Formula, Symmetry, Case, Theory, Remark, Result
wurtzite AlN, P63mc, "O on N's site next to a vacancy of N, charge -1, spin 1/2, about Cs symmetry, nucleus: Al with 4 N at 1.88 to 1.91 Å, 3.44 Å from the atom with the most spin, mean of 2 alike", r²SCAN on HSE06 geometries, -, net spin on the atom (in its Voronoi cell) 0.006 electrons
gaseous TiOBr2, -, name: dibromooxotitanium, CCSD(T)//ωB97X-D3(BJ), not checked against measurements, vertical ionization energy 10.97 eV; adiabatic ionization energy 10.38 eV; vertical electron affinity 2.22 eV; adiabatic electron affinity 2.53 eV; anion vertical detachment energy 2.71 eV